With DD-PBE0 on HSE06 geometries, we obtain for a gallium–nitrogen divacancy in wurtzite GaN (P6_3mc) (charge -1, spin 1/2, about C1 symmetry, nucleus: Ga with 4 N at 1.92 to 1.96 Å, 1.92 Å from the atom with the most spin, the lower in isotropic coupling's size of 2 such) (remark: the isotropic part lacks core polarization) a gallium-69 contact hyperfine constant of -96.2 MHz and an axial hyperfine coupling constant b of ⁶⁹Ga (with A∥ = a + 2b) of 0.83 MHz.